According to r2SCAN meta-GGA, monoclinic Ag2RuF6 (C2/m) has a net moment of 0.00 μB/atom.
At the r2SCAN meta-GGA level, monoclinic CsCrP2S7 (C2) shows a net moment of 0.00 μB/atom.
According to r2SCAN+U, orthorhombic potassium iron trifluoride (Cmmm) has a net moment of 0.00 μB/atom.
According to r2SCAN+U, monoclinic Ca2ScMoO6 (P21/c) has a net moment of 0.10 μB/atom.